First-principles data

α-Ga$_2$O$_3$ (R-3c) containing 2.6×10²¹ cm⁻³ substitutional Ce on Ga sites (6.25% site fraction) (periodic neutral impurities, r2SCAN lattice of the undoped host, spin-orbit coupling neglected) was studied in LAK on r²SCAN geometries (remark: not checked against measurements; dopant states pin the Fermi level, so the carrier count is an estimate), where its mean energy of the minority-spin Ce f level in the conduction band (above the valence band edge) equals 6.71 eV, its bottom of the minority-spin Ce f level in the conduction band (above the valence band edge) equals 6.31 eV, its top of the minority-spin Ce f level in the conduction band (above the valence band edge) equals 7.80 eV, its filling of the minority-spin Ce f level in the conduction band equals 0.0 % and its share on Ce of the minority-spin Ce f level in the conduction band equals 86 %.